Computed values

Compound, Space group, System, Functional, Remark, Marcus activation energy for electron capture by the defect in charge state 0 [eV], Hole capture barrier from Marcus theory (initial charge state -1) [eV]
rutile SnO₂, "P4₂/mnm, No. 136", "calcium-for-tin substitution (CaSn), μ_tot(q = 0) = 2 μB, μ_tot(q = -1) = 1 μB", HISS, "such barriers missed their lab check, and real ones can be far lower", 0.21, 0.00